Simulation summary

gas-phase dissociative ionization e⁻ + Mo(CO)5(PMe3) → Mo(CO)4(PMe3)⁺ + CO + 2 e⁻
functional: B2GP-PLYP-D3(BJ)//ωB97X-D3(BJ)
remark: not checked against measurements
thermochemical threshold energy at 0 K: 9.27 eV